Calculations on CuO$_{2}$Zn (P-4m2) ((001) in-plane biaxial strain of +2%) with PET-OMat-S (machine-learned potential) yield a mean atomic volume of 12.0 Å³/atom.